Within r2SCAN on HSE06 geometries, a vacancy of Zn in InGaZnO4 in P2/m (Ga and Zn ordered in rows, charge -1, spin 1/2, about Cs symmetry) (remark: this charge is never the stable one) is found to have an integrated spin density summed over all Ga sites of -0.01 electrons, an integrated spin density summed over all In sites of -0.02 electrons, an integrated spin density summed over all O sites of 1.00 electrons and an integrated spin density summed over all Zn sites of 0.02 electrons.